Crystal  Symmetry  Theory  net spin moment [μB/atom]
La₂WO₅(O₂)  P2₁/c, #14  r²SCAN+rVV10  0.0
MgNb₂RuSe₆  Pmn2₁, #31  r²SCAN+rVV10  0.0